Simulation summary

| formula | functional | remark | surface-diffusion hop rate per path, lowest-barrier direction, 250 °C [s⁻¹] | surface-diffusion hop rate per path, lowest-barrier direction, 400 °C [s⁻¹] |
|---|---|---|---|---|
| a single Rh adatom on one layer of pseudomorphic Rh on Cu(111) | transition-state theory on RPBE | not checked against measurements; the program warned about an electronic state; the added element's arrangement is assumed; the prefactor is assumed, and may be tenfold off; only a scale, as the barrier is under 3 kT | 5.6e+11 | 1.4e+12 |